1. SrZrTeO6 [P312]: GGA-PBEsol elastic Debye temperature 390.6 K
2. TaHf<sub>3</sub>CN<sub>3</sub> [Pmmm]: HSE elastic Debye temperature 526.0 K
3. Al<sub>3</sub>In<sub>2</sub>As<sub>4</sub>Sb [Cm]: MACE-MPA-0 (machine-learned potential) elastic Debye temperature 266.3 K
4. InMgAgS<sub>3</sub> [Cm]: GGA-PBEsol elastic Debye temperature 231.9 K
5. Cd2ZrO4 [Pbam]: GGA-PBEsol elastic Debye temperature 355.0 K
6. LaY2In [P4/mmm]: GGA-PBEsol elastic Debye temperature 227.8 K
7. Sn<sub>4</sub>Cu<sub>3</sub> [C2/m]: HSE elastic Debye temperature 233.8 K
8. Al<sub>2</sub>YSc<sub>2</sub>N<sub>5</sub> [R3m]: HSE elastic Debye temperature 826.4 K
9. Sc3SeS2 [Immm]: HSE elastic Debye temperature 451.8 K
10. Ga<sub>2</sub>RhRu [P4/mmm]: GGA-PBEsol elastic Debye temperature 430.6 K
11. Sb<sub>3</sub>AsNb<sub>4</sub>O<sub>16</sub> [P1]: GGA-PBEsol elastic Debye temperature 319.8 K
12. PbInScBr<sub>6</sub> [P312]: GGA-PBEsol elastic Debye temperature 107.2 K